Crystal & Space group & Case & Functional & Remark & Result \\
\hline
hexagonal MoC (molybdenum monocarbide) & No. 187 & Cr solute, Δμi ≤ 0 and vacancy E_f ≥ 0 as the only bounds on the rich limits, no limits from other compounds & r²SCAN & not checked against measurements & equilibrium activation energy of diffusion as an interstitial, from its most stable site (Mo-rich) 7.41 eV; equilibrium activation energy of diffusion as an interstitial, from its most stable site (C-rich) 7.83 eV \\
zinc-blende SiGe & F-43m & Se on Si's site, an ordered alloy, charge +1, spin 1/2, about Td symmetry, nucleus: Se with 4 Ge at 2.59 to 2.60 Å, part of the defect, 2.59 Å from the atom with the most spin & PBEsol on HSE06 geometries & the isotropic part lacks core polarization; in a test radical the isotropic part was over 25% off the all-electron value & isotropic ⁷⁷Se hyperfine coupling a 1746 MHz; axial ⁷⁷Se hyperfine coupling b (A∥ = a + 2b) 0.00 MHz \\